Computed values

| crystal | theory | Ni–Cl bond length in the adsorbate [Å] |
|---|---|---|
| Ni(CH3CH(CH2)CH3)Cl adsorbed on Al-terminated NiAl(100) | rev-vdW-DF2 | 2.37 |